* non-crystalline In–Ga–Zn oxide with [In]:[Ga]:[Zn] = 2:2:1, O atom (bonded to 2 In and 1 Ga; 2.74 Å from the defect) at interstitial H (charge -1; as H on metal; nearest metals Zn at 1.8 Å, In at 1.8 Å, Ga at 2.5 Å, Ga at 3.1 Å and In at 3.2 Å): HSE06 on r2SCAN geometries (remark: such values missed their lab check; a learned potential made the glass; usually not the lowest form at this charge) quadrupole coupling C_Q of ¹⁷O 4.91 MHz
* gaseous PtOBr, name: bromooxoplatinum: CCSD(T)//ωB97X-D3(BJ) (remark: not checked against measurements) anion vertical detachment energy 3.89 eV
* isolated neutral C–La atom pair, head-on approach along the lowest potential curve found, at the stated c.m. energy: scalar-relativistic MP2 (remark: not checked against measurements) distance of closest approach (at 1 eV) 1.449 Å, distance of closest approach (at 3 eV) 1.400 Å, distance of closest approach (at 10 eV) 1.286 Å, distance of closest approach (at 100 eV) 0.886 Å, distance of closest approach (at 300 eV) 0.653 Å, distance of closest approach (at 1000 eV) 0.4391 Å
* tBuCOOH adsorbed on hydroxylated monoclinic HfO2(-111), with 2.3 terminal OH and 2.3 bridging OH per nm², coverage 0.76 per nm², intact: rev-vdW-DF2//r2SCAN+rVV10 (remark: not checked against measurements; at best metastable, as a reacted form is lower in r2SCAN+rVV10) adsorption energy (negative if bound) -1.51 eV